{"formula": "slab model of the orthorhombic Pca21 HfO2 (100) surface (free-standing, 6 cation layers)", "case": "polar axis along c, 1×2 cell, no passivation, 1 Hf replaced by Nb and 1 O replaced by N per 51 Å² cell, dopants in the second cation layer from the surface", "xc": "r2SCAN on r2SCAN+rVV10 geometries", "remark": "the same calculation in r2SCAN+rVV10 missed its lab check; the doped film is only metastable; the doped film is only metastable with the dopants in the middle", "segregation energy from the film's middle (negative if favorable) [eV per Nb]": -0.180}